Calculated properties

According to r2SCAN meta-GGA, Pd4Cu5 (space group I4/mmm) has a nearest-neighbour Cu–Cu distance of 2.57 Å and a Pd–Cu nearest-neighbor distance of 2.62 Å. According to r2SCAN+rVV10, triclinic C8H8N2O2 (space group P-1, #2) has a splitting of the top two valence bands of 0.01 eV.